DFT results

(110)-oriented Al2NP surface [No. 26], 15.1 Å thick
functional: r2SCAN+D3(BJ)-ATM
EA: 3.5 eV

Cd2Zn3Te5 [Cm], Ga substituting for Cd (site 2 of 2), 1 in 6
functional: r2SCAN
computed largest spacing between adjacent energy levels near the Fermi level: 0.983 eV
computed ε(lowest unoccupied) − ε(highest occupied): 0.000 eV
experiment: Cd0.4Zn0.6Te (alloy, zincblende, F-43m): optical gap = 1.7 eV (film, direct, thermally evaporated, annealed at 400 C in Ar, UV-VIS-NIR spectroscopy)

Ba2SrRuO6 [No. 87]
functional: PBEsol
remark: not the ground state
mean density of states in a window of roughly ±0.4 eV centred on E_F: 0.405 states/eV per atom
DOS spin polarization near E_F: 67.87 %
maximum spin magnetic moment on a single atom: 1.052 μB

TlGaO2 [Ima2], (010) surface, 8.0 Å film
functional: HSE06
EA: 2.1 eV

SrPdSb, (11-20) film, thickness ≈ 9 Å, indices referred to the ordered cell, Bi substituted for the outermost Sb
functional: LDA
E_vac − E_F: 4.1 eV

NiAg4Al5 [No. 6], In_Al defect (site 1 of 5), 1 of 20 replaced
functional: HSE06
energy of substitution: 0.4 eV

Cd3HgSeS3 [No. 38]
functional: PBEsol
bulk elastic modulus: 59 GPa

(10-10)-oriented Co5Al surface [No. 189], 11.2 Å thick
functional: PBEsol
E_surf: 2.9 J/m2